We ran PBE0-D3(BJ)/SMD//B3LYP-D4 on H$_3$PO$_4$-mediated Si–O bond scission in the SiO$_2$ model cluster Si(OSiH$_3$)(OH)$_2$-OSiH$_3$ in water (associative pathway, 2 additional explicit waters, etchant concentration 1 mol/L) (remark: this method missed its lab check) and found that its Gibbs energy barrier at 25 °C (largest rise from the reactants or any minimum reached first) is 64.4 kJ/mol and its log10 of the Eyring rate per bond in s⁻¹ (25 °C, 1 mol/L of etchant) is 1.5.
We ran LC-ωPBE-D3(BJ)/SMD//B3LYP-D4 on aqueous Si–Si hydrolysis of the silicon model cluster Si(SiH$_3$)(OH)$_2$–SiH$_3$ (2 additional explicit water molecules, pure water, direct pathway without an adduct, not the lowest path found) (remark: this method missed its lab check) and found that its Gibbs energy barrier at 25 °C (largest rise from the reactants or any minimum reached first) is 115.4 kJ/mol.
When the Si(OH)$_3$-Ge(SiH$_3$)$_3$ + H$_2$O$_2$ reaction in water (Si–Ge bond oxidation, cluster model of SiGe) (pathway other than the lowest located, oxidation via two or more elementary steps, 3 additional waters treated explicitly, 1 molar etchant) is calculated with PBE0-D3(BJ)/SMD//B3LYP-D4 (remark: this method missed its lab check; ωB97M-V's barriers for Ge and SiGe are far above those from measured etch rates), the Gibbs energy barrier at 25 °C (largest rise from the reactants or any minimum reached first) is 84.3 kJ/mol.
We ran ωB97M-V/SMD//B3LYP-D4 on the aqueous oxidation of the In-As bond of In(OH)2(H2O)-AsH2 (a cluster model of InAs) by H2O2 (6 further explicit waters, etchant at 1 mol/L, multistep oxidation) (remark: this method missed its lab check; probably too high, as this functional overestimates saddles with a long O-O bond; the metal has fewer neighbors than in many solids, so may react far more easily than its film; the metal may hold too few waters; ωB97M-V's barriers on metals are below measured ones) and found that its Gibbs energy barrier at 25 °C (largest rise from the reactants or any minimum reached first) is 122.4 kJ/mol and its log10 of the Eyring rate per bond in s⁻¹ (25 °C, 1 mol/L of etchant) is -8.7.
When water attack that cleaves the Ti–N bond of the oxidized titanium nitride surface model TiF$_3$-NH$_2$ in an aqueous medium (hydrolysis in pure water, 3 additional explicit water molecules) is calculated with PBE0-D3(BJ)/SMD//B3LYP-D4 (remark: this method missed its lab check; the metal has fewer neighbors than in many solids, so may react far more easily than its film; the metal may hold too few waters; ωB97M-V's barriers on metals are below measured ones), the Gibbs energy barrier at 25 °C (largest rise from the reactants or any minimum reached first) is 45.8 kJ/mol and the log10 of the Eyring rate per bond in s⁻¹ (25 °C, in pure water) is 4.8.
We ran LC-ωPBE-D3(BJ)/SMD//B3LYP-D4 on the attack of water on silicon (modeled by the Si(SiH$_3$)$_2$(OH)-H cluster), aided by H$_3$PO$_4$(aq), with rupture of the Si–H bond (associative pathway, 3 additional explicit waters, etchant concentration 1 mol/L) (remark: this method missed its lab check) and found that its Gibbs energy barrier at 25 °C (largest rise from the reactants or any minimum reached first) is 106.1 kJ/mol and its log10 of the Eyring rate per bond in s⁻¹ (25 °C, 1 mol/L of etchant) is -5.8.
We ran LC-ωPBE-D3(BJ)/SMD//B3LYP-D4 on the aqueous cleavage of the Si-H bond of Si(OH)-H on an edge of a ten-atom cage cut from silicon and capped with H, as on a (100) face (a cluster model of silicon) by acid hydrolysis with H3O⁺ (adduct-free direct pathway, 1 M etchant, 3 added explicit waters) (remark: this method missed its lab check; probably too high, as the hydronium must stay beside the bond) and found that its Gibbs energy barrier at 25 °C (largest rise from the reactants or any minimum reached first) is 115.4 kJ/mol and its log10 of the Eyring rate per bond in s⁻¹ (25 °C, 1 mol/L of etchant) is -7.4.
When HF-mediated Ge–O bond scission in the GeO model cluster Ge(OH)-OGeOH in water (+3 explicit H2O, 1 M etchant, associative route, 2nd alternative to the lowest route found) is calculated with ωB97M-V/SMD//B3LYP-D4 (remark: this method missed its lab check; rough, as a constrained structure stands in for a saddle), the Gibbs energy barrier at 25 °C (largest rise from the reactants or any minimum reached first) is 29.0 kJ/mol.
When Si-N bond breaking by H$_2$PO$_4$⁻(aq) in SiCN modeled as a Si(CH$_3$)$_3$-NHSiH$_3$ cluster (adduct-free direct pathway, 1 M etchant, 3 added explicit waters) is calculated with ωB97M-V/SMD//B3LYP-D4 (remark: this method missed its lab check; ωB97M-V's Si-N barriers are far below those from measured etch rates), the Gibbs energy barrier at 25 °C (largest rise from the reactants or any minimum reached first) is 84.7 kJ/mol, the log10 of the Eyring rate per bond in s⁻¹ (25 °C, 1 mol/L of etchant) is -2.1 and the log10 of the second-order Eyring rate constant per bond in L mol⁻¹ s⁻¹ (25 °C, dilute limit) is -2.1.
We ran LC-ωPBE-D3(BJ)/SMD//B3LYP-D4 on HF-induced Ge-Ge bond breaking in Ge(OH)F$_2$-GeH$_3$ (a germanium cluster model) in water (associative pathway, 3 additional explicit waters, etchant concentration 1 mol/L) (remark: this method missed its lab check; ωB97M-V's barriers for Ge and SiGe are far above those from measured etch rates) and found that its Gibbs energy barrier at 25 °C (largest rise from the reactants or any minimum reached first) is 202.3 kJ/mol and its log10 of the Eyring rate per bond in s⁻¹ (25 °C, 1 mol/L of etchant) is -22.7.
We ran ωB97M-V/C-PCM//B3LYP-D4 on the aqueous oxidation of the Si-Si bond of SiH3-SiH3 (a cluster model of silicon) by H2O2 (2 further explicit waters, etchant at 1 mol/L, multistep oxidation) (remark: this method missed its lab check) and found that its Gibbs energy barrier at 25 °C (largest rise from the reactants or any minimum reached first) is 127.4 kJ/mol and its log10 of the Eyring rate per bond in s⁻¹ (25 °C, 1 mol/L of etchant) is -9.5.
We ran ωB97M-V/SMD//B3LYP-D4 on the aqueous oxidation of the Si-Ge bond of Si(GeH3)(OH)2-GeH3 (a cluster model of SiGe) by HO2⁻ (2 further explicit waters, etchant at 1 mol/L, multistep oxidation) (remark: this method missed its lab check; rough, as its top isn't a saddle; ωB97M-V's barriers for Ge and SiGe are far above those from measured etch rates) and found that its Gibbs energy barrier at 25 °C (largest rise from the reactants or any minimum reached first) is 29.7 kJ/mol, its log10 of the Eyring rate per bond in s⁻¹ (25 °C, 1 mol/L of etchant) is 7.6 and its log10 of the second-order Eyring rate constant per bond in L mol⁻¹ s⁻¹ (25 °C, dilute limit) is 8.4.
When the aqueous cleavage of the Si-Si bond of SiH3-SiH3 (a cluster model of silicon) by HF2⁻ (2 further explicit waters, etchant at 1 mol/L, a second alternative to the lowest path found, associative path) is calculated with PBE0-D3(BJ)/SMD//B3LYP-D4 (remark: this method missed its lab check), the Gibbs energy barrier at 25 °C (largest rise from the reactants or any minimum reached first) is 106.6 kJ/mol.
We ran LC-ωPBE-D3(BJ)/SMD//B3LYP-D4 on the aqueous cleavage of the Ge-Ge bond of GeH(GeH3)(OH)-GeH3 (a cluster model of germanium) by water (helped by H3PO4) (3 further explicit waters, etchant at 1 mol/L, direct path with no adduct) (remark: this method missed its lab check; ωB97M-V's barriers for Ge and SiGe are far above those from measured etch rates) and found that its Gibbs energy barrier at 25 °C (largest rise from the reactants or any minimum reached first) is 160.7 kJ/mol and its log10 of the Eyring rate per bond in s⁻¹ (25 °C, 1 mol/L of etchant) is -15.4.
We ran LC-ωPBE-D3(BJ)/SMD//B3LYP-D4 on aqueous-phase Si-N cleavage by HF + H$_3$PO$_4$ in Si(NHSiH$_3$)$_2$(NH$_2$)-NHSiH$_3$ (SiN cluster model) (1 M pre-complexed etchant, +3 explicit H2O, associative route) (remark: this method missed its lab check; ωB97M-V's Si-N barriers are far below those from measured etch rates) and found that its Gibbs energy barrier at 25 °C (largest rise from the reactants or any minimum reached first) is 36.4 kJ/mol and its log10 of the Eyring rate per bond in s⁻¹ (25 °C, 1 mol/L of preassociated etchant) is 6.4.
We ran LC-ωPBE-D3(BJ)/SMD//B3LYP-D4 on Ta-O bond breaking by HF$_2$⁻(aq) in Ta$_2$O$_5$ modeled as a TaO(OH)$_2$-OTaO(OH)$_2$ cluster (1 supplementary explicit water, [etchant] 1 mol/L, the new group coordinating to the metal as the first step) (remark: this method missed its lab check; the metal has fewer neighbors than in many solids, so may react far more easily than its film; the metal may hold too few waters; with so few waters the barrier may be far off; ωB97M-V's barriers on metals are below measured ones; forms with a further bridge, which can be much lower, were left out) and found that its Gibbs energy barrier at 25 °C (largest rise from the reactants or any minimum reached first) is 63.0 kJ/mol and its log10 of the Eyring rate per bond in s⁻¹ (25 °C, 1 mol/L of etchant) is 1.8.